Simulation summary

In4S4TeSe (No. 44) was studied in TPSSh, where its calculated bandgap energy equals 2.35 eV.